hexagonal GaP, As_{Ga}, on 1 of 24 sublattice sites by r2SCAN meta-GGA → lattice parameter along the a axis 3.856 Å, cell length c 6.346 Å, average distance from the impurity site to the 4 nearest atoms 2.508 Å, per-atom volume change ΔV/V0 0.924 %
O4ScVZn in Imma, orthorhombic, neutral v_{V}, calculated in a cell of 28 atoms by DFT (PBEsol) (remark: doubtful: differences from other cells or methods may come from unequal k-meshes, smearings or other settings) → maximum atom-resolved spin moment 1.175 Bohr magnetons
BaGd2O5Pd(101) surface in P4/mbm, tetragonal, 8.7 Å thick film by DFT (PBEsol) → electron affinity χ 3.35 eV
Ba3Pt7B2 in C2/m by EV93 → DOS near EF (about ±0.4 eV) 0.282 states/eV per atom
Al5CoCu3Ni(110) surface in P4mm, tetragonal, 4.1 Å thick film by DFT (PBEsol) → DOS near EF (about ±0.2 eV) 0.544 states/eV per atom, maximum atom-resolved spin moment 0.300 Bohr magnetons
CoIrLa6 in R-3, rhombohedral, Pd_{Co}, on 1 of 4 sublattice sites by SG4 → DOS near EF (about ±0.4 eV) 1.205 states/eV per atom
Hf2Si2TaZr in Fmm2, orthorhombic, Nb_{Hf}, on 1 of 12 sublattice sites by DFT (PBEsol) → DOS near EF (about ±0.4 eV) 0.455 states/eV per atom
AuGeLa(11-20) surface in P-6m2, hexagonal, 11.0 Å thick film by HSE06 hybrid DFT → workfunction 3.72 eV
Ti2AlC MAX phase in P63/mmc by DFT-LDA → DOS near EF (about ±0.4 eV) 0.405 states/eV per atom
CaCu2S2 in P-3m1, (11-20) surface, 15.4 Å film by HSE06 hybrid DFT → calculated bandgap 2.28 eV
CuLaNiSi2(100) surface in P4/nmm, tetragonal, 8.2 Å thick film by optPBE-vdW → workfunction 4.00 eV
CrMoV2 in P4/mmm, tetragonal by BEEF-vdW → DOS near EF (about ±0.2 eV) 0.818 states/eV per atom, mean Fermi velocity ⟨vF⟩ 4.908 10⁵ m/s
Al6AuBa in P4/mmm, tetragonal, neutral V_{Al} (9-fold site), calculated in a cell of 32 atoms by r2SCAN meta-GGA → average outward displacement of the defect's nearest neighbors -0.031 Å, max. displacement of host atoms 0.148 Å
thortveitite (O7Sc2Si2) in C2/m, monoclinic, Pb_{Sc}, Pb doping level: 16.7% by DD-RSH-CAM → calculated largest energy gap near the Fermi level 4.159 eV, calculated ε(lowest unoccupied) − ε(highest occupied) 2.601 eV, net spin magnetisation per cell 1 Bohr magnetons, maximum atom-resolved spin moment 0.347 Bohr magnetons
AlIn3N2P2 in Pmm2, orthorhombic, neutral V_{In} (site 2 of 2), 32-atom supercell, elemental reference states by BEEF-vdW (remark: doubtful: it includes the strain energy of another functional's geometry) → defect formation enthalpy ΔHf 3.56 eV
S2TaTe2W in P-6m2, hexagonal by r2SCAN+rVV10+SOC → E_form -0.65 eV/atom